Calculated properties

Task: estimate the r²SCAN+rVV10 with HSE06 band edges result for the Ge(111)/t-HfO2(100) heterojunction, lattice match 3.
Answer: valence-band edge of Ge above that of HfO2 3.98 eV and conduction-band edge of Ge above that of HfO2 -1.65 eV
Experiment gives the interface of Ge with HfO2 a valence band offset of 3 eV (Ge's edge is the higher, MOCVD film, internal photoemission) and a conduction band offset of 2.2 eV (HfO2's edge is the higher, film, MBE oxide on nitridated Ge, internal photoemission).

Q: What does r²SCAN+rVV10 give for HfSi2(001) on an YSi(111) substrate?
A: The work of separation W_sep is 1.99 J m⁻², the shortest interatomic distance across the interface is 2.31 angstrom and the work function of HfSi2 minus that of YSi is 0.634 eV.

Task: estimate the r²SCAN+rVV10 result for SiSe2(100) on a La2Pd2O5(110) substrate.
Answer: work of separation W_sep 0.490 J m⁻², shortest interatomic distance across the interface 2.99 angstrom and interface dipole Δ 1.38 eV

Q: What does DFT (r2SCAN) give for the (100) D03 Fe3Ga surface?
A: The work function φ is 4.2 eV.

Q: What does r²SCAN+rVV10 with HSE06 band edges give for triclinic HfZrO4(001) [baddeleyite (001)] covered by Fe2B(001) (remark: this method failed a lab check: a barrier's change between two metals on one substrate)?
A: The ΦBn is 1.25 eV and the ΦBp is 4.12 eV.

Q: What does r²SCAN+rVV10 give for a bilayer with WSe2 on top of GaSe?
A: The binding energy Eb is 14.6 meV/Å^2, the d_int is 3.54 angstrom and the interface dipole Δ is 0.00941 eV.

Task: estimate the r²SCAN+rVV10 with HSE06 band edges result for the NiSi3P4(102)/rhombohedral Al2O3(01-12) heterojunction.
Answer: valence-band edge of NiSi3P4 above that of Al2O3 4.43 eV and conduction-band edge of NiSi3P4 above that of Al2O3 -2.85 eV

Q: What does r²SCAN+rVV10 give for CaCN2(01-12) on a Sb2Te3(0001) substrate?
A: The work of separation W_sep is 0.322 J m⁻², the shortest interatomic distance across the interface is 3.32 angstrom and the interface dipole Δ is -0.221 eV.

Task: estimate the HSE06 + spin-orbit coupling result for the GaSb/In0.375Ga0.625As0.25Sb0.75 heterojunction, (001) orientation, at the in-plane lattice constant of GaSb.
Answer: conduction-band edge of In0.375Ga0.625As0.25Sb0.75 above that of GaSb -0.354 eV, valence-band edge of GaSb above that of In0.375Ga0.625As0.25Sb0.75 0.0441 eV, computed band gap Eg of GaSb 0.589 eV and computed band gap Eg of In0.375Ga0.625As0.25Sb0.75 0.279 eV

Task: estimate the r²SCAN+rVV10 result for TiAl(110) on a SrRuO3(010) substrate.
Answer: work of separation W_sep 5.34 J m⁻², shortest interatomic distance across the interface 1.82 angstrom and work function of TiAl minus that of SrRuO3 -0.538 eV

Task: estimate the DFT (r2SCAN) result for C5HfZr5 (Cm) (partner: sapphire(0001)).
Answer: interfacial work of adhesion to the α-alumina (0001) surface, computed with r2SCAN 1.89 J m⁻² and wetting ratio Wa/Wc on α-Al₂O₃(0001) from the r2SCAN meta-GGA 0.37

Task: estimate the r²SCAN+rVV10 result for single-layer PdSe2/TaSe2.
Answer: unrelaxed separation energy per unit area 0.303 J m⁻², interlayer spacing at the contact 3.10 angstrom, contact work function 5.60 eV and vacuum level (VL) shift due to the added sheet -0.176 eV

Q: What does DFT (r2SCAN) give for a solid solution of chlorine in copper at a temperature of 500 K?
A: The ΔG_seg (bulk → GB) is -1.10 eV, the GB segregation energy at the energetically preferred site is -1.34 eV and the solute-induced volume change ΔV per solute atom is 8.57 Å^3.

Q: What does r²SCAN+rVV10 with HSE06 band edges give for CuAlSe2(110) covered by Zr(10-10), lattice match 4 (remark: this method failed a lab check: a barrier's change between two metals on one substrate)?
A: The ΦBn is 0.744 eV and the ΦBp is 1.57 eV.

Q: What does r²SCAN+rVV10 with HSE06 band edges give for Amm2 BaTiO3(010) on P213 ZrOS(110)?
A: The valence-band edge of BaTiO3 above that of ZrOS is -1.94 eV and the conduction-band edge of BaTiO3 above that of ZrOS is -1.90 eV.

Q: What does r²SCAN+rVV10 give for NdGa2(10-11) on a Mg2Si(111) substrate?
A: The shortest interatomic distance across the interface is 2.59 angstrom and the interface dipole Δ is 1.05 eV.